* amorphous SiO$_{2}$ with a surface OH density of 4.1 nm⁻², band of the antisymmetric C-H stretch of CH3 bonded to C (2 modes per cell) at the reacting site after the step O-H* + (O)2Hf(NEtMe)2* → (O)3Hf(NEtMe)* + HNEtMe (earlier: Hf(NEtMe)4 binds at O-H and loses NEtMe as HNEtMe, then the grafted group loses NEtMe as HNEtMe to another O-H), 1.5 nm² cell: r2SCAN+rVV10 (remark: one small patch, and a learned potential made the glass; the product may have lower forms) mean length of the stretching bonds 1.092 Å, Cartesian force constant between the bond's two atoms (along the bond) 30.0 eV/Å²